MgPd2Sr (10-10) surface [R-3m], 7.8-Å-thick slab; PBEsol (remark: doubtful); N(E) within ~0.2 eV of EF 0.543 states/eV per atom
AgRh2Zn3 (010) surface [Cmmm], 19.0-Å-thick slab; vdW-DF3-opt1; N(E) within ~0.2 eV of EF 0.258 states/eV per atom
Ta4NbGe3 [I4/mcm], (010) surface, 10.1 Å film; r2SCAN; N(E) within ~0.2 eV of EF 0.719 states/eV per atom
AsIn2P (11-20) surface [P-6m2], 3.9-Å-thick slab; MS-B86bl (remark: doubtful); N(E) within ~0.2 eV of EF 0.341 states/eV per atom
CoCuNi4 [P4/mmm]; HSE06 (remark: doubtful: the cells may be in different spin or electronic states, so their differences needn't come from the stated change); N(E) within ~0.2 eV of EF 0.455 states/eV per atom; spin polarization ratio near the Fermi energy -53.14 %; maximum local spin moment 2.093 μB
ZrCl [P-3m1]; HSE06+D3(BJ); N(E) within ~0.2 eV of EF 0.486 states/eV per atom; average Fermi velocity 2.794 10⁵ m/s
N2Zr3 [R3m]; LDA; N(E) within ~0.2 eV of EF 0.745 states/eV per atom
V3Mo [Cmcm], (001) surface, 4.3 Å film; HSE06; N(E) within ~0.2 eV of EF 0.829 states/eV per atom
FeCo4Ge, (100) film, about 15 Å thick (on the ordered crystal's own axes), with Pt for the outermost Co; HISS; N(E) within ~0.2 eV of EF 0.231 states/eV per atom; spin polarization ratio near the Fermi energy -11.81 %; maximum local spin moment 3.313 μB
Hf3Zn2 (101) surface [P4/mmm], 9.5-Å-thick slab; optPBE-vdW; N(E) within ~0.2 eV of EF 0.907 states/eV per atom
Mo5W2 (001) surface [I4/mmm], 11.0-Å-thick slab; r2SCAN+SOC (remark: doubtful); N(E) within ~0.2 eV of EF 0.790 states/eV per atom
FeLaMnSi2 (100) surface [I-4m2], 5.9-Å-thick slab; PBEsol; N(E) within ~0.2 eV of EF 0.761 states/eV per atom; spin polarization ratio near the Fermi energy -2.15 %; maximum local spin moment 2.631 μB
CoFe4Pt3 (100) surface [I4/mmm], 7.5-Å-thick slab; r2SCAN; N(E) within ~0.2 eV of EF 0.697 states/eV per atom; spin polarization ratio near the Fermi energy -58.00 %; maximum local spin moment 3.393 μB
YMnGe, (001) film, about 14 Å thick (on the ordered crystal's own axes), with Ga for the outermost Y; PBEsol; N(E) within ~0.2 eV of EF 0.748 states/eV per atom; spin polarization ratio near the Fermi energy -6.25 %; maximum local spin moment 2.176 μB
Al3Ca3IrSi2 (10-10) surface [P-62m], 17.8-Å-thick slab; rev-vdW-DF2; N(E) within ~0.2 eV of EF 0.615 states/eV per atom
Ge2LaNiZn (100) surface [I-4m2], 6.2-Å-thick slab; HSE06 (remark: doubtful); N(E) within ~0.2 eV of EF 0.340 states/eV per atom
Se4Ta (110) surface [P4/mcc], 16.7-Å-thick slab; PBEsol; N(E) within ~0.2 eV of EF 0.290 states/eV per atom
CoNi3Pt2 (11-20) surface [P3m1], 5.3-Å-thick slab; PBEsol; N(E) within ~0.2 eV of EF 1.557 states/eV per atom; spin polarization ratio near the Fermi energy -74.65 %; maximum local spin moment 2.002 μB
CaMg5La2 [I4/mmm]; PBEsol; N(E) within ~0.2 eV of EF 0.800 states/eV per atom; VRH shear modulus G 16.40 GPa; aggregate Young's modulus Y (VRH) 42.05 GPa; single-crystal elastic constant C11 57.81 GPa; single-crystal elastic constant C12 8.32 GPa; single-crystal elastic constant C13 29.42 GPa
Co2Si3 [P-3m1], (0001) surface, 13.9 Å film; HLE17; N(E) within ~0.2 eV of EF 0.319 states/eV per atom; spin polarization ratio near the Fermi energy 33.64 %; maximum local spin moment 0.591 μB
Ga4NiTi5 [P4/mmm]; PBEsol; N(E) within ~0.2 eV of EF 0.771 states/eV per atom; VRH shear modulus G 70.36 GPa; aggregate Young's modulus Y (VRH) 180.1 GPa; single-crystal elastic constant C11 205.8 GPa; single-crystal elastic constant C12 88.80 GPa; single-crystal elastic constant C13 108.6 GPa
Te4Zr5 (101) surface [I4/m], 14.3-Å-thick slab; HSE06; N(E) within ~0.2 eV of EF 0.506 states/eV per atom
CaMgPt2Al2 [P-3m1], (10-10) surface, 3.8 Å film; PBEsol; N(E) within ~0.2 eV of EF 0.482 states/eV per atom
InZr5 (010) surface [Cmmm], 6.8-Å-thick slab; r2SCAN; N(E) within ~0.2 eV of EF 1.795 states/eV per atom
LaAg2Zn2, (100) film, about 8 Å thick (on the ordered crystal's own axes), with Hg for the outermost Ag; HISS (remark: doubtful); N(E) within ~0.2 eV of EF 0.474 states/eV per atom
AgPdZr (100) surface [I4mm], 8.7-Å-thick slab; HSE06; N(E) within ~0.2 eV of EF 0.624 states/eV per atom
Mg2CuAl [P4mm]; OFR2; N(E) within ~0.2 eV of EF 0.347 states/eV per atom; average Fermi velocity 9.822 10⁵ m/s
InPu [P4/mmm]; TM; N(E) within ~0.2 eV of EF 2.120 states/eV per atom; average Fermi velocity 1.825 10⁵ m/s; spin polarization ratio near the Fermi energy 80.93 %; maximum local spin moment 5.512 μB
AgAuMgSr (11-20) surface [R3m], 11.7-Å-thick slab; HSE06; N(E) within ~0.2 eV of EF 0.340 states/eV per atom
CoFeTaTi [F-43m]; r2SCAN; N(E) within ~0.2 eV of EF 0.593 states/eV per atom; average Fermi velocity 3.437 10⁵ m/s; spin polarization ratio near the Fermi energy 64.12 %; maximum local spin moment 1.461 μB
Al6FeSi2 [P-62m]; BEEF-vdW; N(E) within ~0.2 eV of EF 0.321 states/eV per atom
LaAgCuGe2 [I-4m2], (100) surface, 6.4 Å film; PBEsol (remark: doubtful); N(E) within ~0.2 eV of EF 0.543 states/eV per atom